Formula & Symmetry & Case & Method & Remark & Result \\
\hline
anatase TiO$_{2}$ & I4$_{1}$/amd & Cu$_{\mathrm{Ti}}$, charge 0, spin 3/2, about C2v symmetry, nucleus: Ti with 6 O at 1.88 to 1.98 Å, 3.75 Å from the atom with the most spin, mean of 2 alike & DD-PBE0 on HSE06 geometries & not checked against measurements; a lower, rearranged state exists & ⁴⁷Ti quadrupolar coupling constant -7.53 MHz \\
thermal ALD of RhAl on Al/Rh-terminated RhAl(110) from RhH(PF3)4, then AlH3(N(CH3)3) & - & doses: 10 Pa for 2 s then 100 Pa for 10 s, with 5 s purges & a mean-field microkinetic model on optB88-vdW//rev-vdW-DF2 (worse than guessing on published processes) & this model missed its lab check; growth from the precursor alone may be false; saturation is unsure, as dense layers rebuild the surface; no growth of RhAl, with solid AlF3 favoured; that may be false, as this functional puts deposition too far uphill; the co-reactant alone keeps depositing its own metal & net per-cycle Al growth at 100 °C 0.00 atoms/nm²; net per-cycle Rh growth at 100 °C 0.00 atoms/nm² \\
sixth transition state in the aqueous cleavage of the Si-N bond of Si(NH2)F2-NHSiH3 (a cluster model of silicon nitride) by water & - & 3 further explicit waters, in pure water, associative path; at this point: Si-N breaks & ωB97M-V/SMD//B3LYP-D4 & - & Si–N(leaving group) Wiberg bond index 0.10; partial charge on the central Si from IAO population analysis 1.93 e; leaving N atom charge (IAO) -1.00 e \\
silicon-rich a-SiN:H ([H] = 13 at.%, cell composition Si$_{52}$N$_{56}$H$_{16}$) & - & reaction Si-Si + H2O → Si-OH + H-Si of one molecule with one Si-Si bond, reaction at one typical bond 2.5 Å long, with 3 N and 1 Si around the attacked silicon and 3 N and 1 Si around the outgoing one, whose remaining bonds lie 81°, 109° and 133° from the reacting bond & PBE0-D3(BJ) on r2SCAN+rVV10 geometries & not checked against measurements; the glass is a bond-switching model & relative energy ΔE of the reactant complex (free gas + empty glass = 0) -0.70 eV \\